Calculated properties

baddeleyite-type hafnium(IV) oxide, Ta_{Hf}-N_{i} pair, charge -3, spin 1/2, about C1 symmetry, nucleus: N with 1 Ta at 2.10 Å, 3 Hf at 2.12 to 2.23 Å and 1 O at 2.38 Å, part of the defect, 2.1 Å from the atom with the most spin / DD-PBE0 on HSE06 geometries / ¹⁴N Fermi contact hyperfine constant: -2.76 MHz / nitrogen-14 anisotropic hyperfine parameter (A∥ − a)/2: 1.54 MHz / spin-up minus spin-down electron count in the atom's Voronoi cell: 0.034 electrons